Calculated properties

| crystal | symmetry | case | functional | remark | result |
|---|---|---|---|---|---|
| Zr2InN | P63/mmc | S substituting for N, 1 in 8 | HSE | - | density of states within about 0.4 eV of the Fermi level 0.333 states/eV per atom |
| Ta2Pd | P4/nmm | Vac_Ta^× (next to 1 Pd and 13 Ta), calculated in a cell of 24 atoms | GGA-PBEsol | - | density of states within about 0.4 eV of the Fermi level 0.788 states/eV per atom |
| Nb14WPt | Cmmm | - | r2SCAN+SOC | - | density of states within about 0.4 eV of the Fermi level 0.990 states/eV per atom |
| Ta4TiC5 | R-3m | Hf_Ta (site 2 of 2), 1 in every 16 substituted | r²SCAN | - | density of states within about 0.4 eV of the Fermi level 0.293 states/eV per atom |
| Sc2FeS4 | I41/amd | - | r²SCAN | doubtful: the average over energy may be far from the value at the Fermi level itself, and can even change the other way | density of states within about 0.4 eV of the Fermi level 0.175 states/eV per atom; spin polarisation near the Fermi level -98.38 % |
| Ti6CSb2 | P-62m | Vac_Sb^×, calculated in a cell of 27 atoms | HSE | - | density of states within about 0.4 eV of the Fermi level 0.531 states/eV per atom |
| PtTe | R-3m | Ta_Pt, 1 in every 14 substituted | optB88-vdW | - | density of states within about 0.4 eV of the Fermi level 0.469 states/eV per atom |
| 1T-HfTe2 | - | K_Hf, 1 in every 9 substituted | r²SCAN | - | density of states within about 0.4 eV of the Fermi level 0.344 states/eV per atom |
| Mg12PtIn3 | P4/mmm | Hg_In (site 2 of 2), 1 in every 6 substituted | AM05 | - | density of states within about 0.4 eV of the Fermi level 0.407 states/eV per atom |
| BaCaLa2Rh | P4/mmm | neutral Ba vacancy, 30-atom cell | HSE | - | density of states within about 0.4 eV of the Fermi level 0.815 states/eV per atom |
| BaSrMg2In6 | C222 | - | GGA-PBEsol | - | density of states within about 0.4 eV of the Fermi level 0.312 states/eV per atom; shear modulus (Hill average) 26.76 GPa; Young's modulus (Hill average) 65.96 GPa; highest zone-centre vibration of the computed cell 212.6 cm⁻¹; energy of mixing from SrMgIn3 and BaMgIn3 in the I-4m2 structure 1.895 meV/atom; Poisson's ratio (Hill average) 0.232 |
| MoMnFeAl | P4mm | Ti substituting for Mn, 1 in 8 | vdW-DF-cx | - | density of states within about 0.4 eV of the Fermi level 0.750 states/eV per atom |